r2SCAN+rVV10 predicts that the reaction aniline → NHPh* + H* (by N-H scission, on the surface's metal atoms) on bare cubic TaN(100), distorted (supercell area of 1.54 nm²) (remark: a structure isn't fully relaxed; the ideal slab's distortion is peculiar to this cell) has a Bader charge of the reacting Ta atom at the transition state of 2.00 e, a Bader charge of the reacting N atom at the transition state of -1.17 e and a Bader charge of the reacting H atom at the transition state of -0.03 e.

r2SCAN+rVV10 predicts that the reaction Hf(NMe2)4 → HfC6H18N3* + C2H5N* + H* (in which further bonds part too; Hf(NMe2)4 = tetrakis(dimethylamido)hafnium) on bare Ta(110) (1.23 nm² cell) has a Bader charge of the reacting Ta atom at the transition state of 0.04 e, a Bader charge of the reacting Hf atom at the transition state of 1.94 e and a Bader charge of the reacting N atom at the transition state of -1.26 e.